When a TaSi$_{2}$/AlP(001) stack is calculated with r²SCAN with HSE06 band edges (remark: this method failed a lab check: a barrier's change between two contacts on one III–V crystal; this method failed a lab check: a barrier's change between two nitrides or other such compounds on Si or Ge), the electron injection barrier is 0.78 eV and the hole injection barrier is 1.48 eV.
When the cubic Ge(110)/tetragonal CuInS$_{2}$(110) heterointerface is calculated with r²SCAN+rVV10 with HSE06 band edges (remark: not checked against measurements), the valence band offset (Ge relative to CuInS$_{2}$) is 1.15 eV and the conduction band offset (Ge relative to CuInS$_{2}$) is 0.63 eV.
We ran r2SCAN on amorphous SiO2/largely crystalline HfO2 with an oxide layer of 75% Ta and 25% Sn (remark: a learned potential made the glass) and found that its Vth change is -0.155 V, its Δt (thickness added to the stack) is 3.197 Å and its energy difference ΔE per cation relative to the parent oxide crystal is 0.345 eV.
We ran r²SCAN+rVV10 on an Al(001)/Li-terminated γ-LiAlO2-type LiAlO$_{2}$(101) stack (remark: this method failed a lab check: a work of adhesion's change between two substrates) and found that its ideal work of separation is 0.78 J m⁻², its W$_{adh}$ (upper limit 2 × metal surface energy) is 0.78 J m⁻² and its wetting angle is 110 deg.
We ran r2SCAN on largely disordered BeSc on top of Al$_{2}$O$_{3}$, with 2 interfacial O atoms per nm² (remark: a learned potential made the glass; this method failed its lab check) and found that its effective metal work function is 3.333 eV.
We ran r²SCAN+rVV10 on C2/m As2Te3(001) on P63/mmc MoTe2(0001) and found that its ideal work of separation is 0.29 J m⁻², its shortest interatomic distance across the interface is 3.42 Å and its interfacial dipole is 0.13 eV.
When TaNi3 on AlN(10-10) is calculated with r²SCAN with HSE06 band edges (remark: this method failed its lab check), the electron injection barrier is 2.81 eV and the hole injection barrier is 2.80 eV.
We ran r²SCAN+rVV10 on a Rh(111)/molybdenum disilicide-type WSi$_{2}$(110) stack (remark: this method failed its lab check) and found that its ideal work of separation is 5.36 J m⁻², its W$_{adh}$ (upper limit 2 × metal surface energy) is 5.34 J m⁻² and its wetting angle is 0 deg.